Calculated properties

Task: estimate the r²SCAN result for Li4PbO4 (P-43m).
Answer: heat of formation -1.70 eV per atom

Q: What does r²SCAN give for IrVO4 (P2/c, No. 13)?
A: The net magnetic moment μ is 0.01 μB/atom.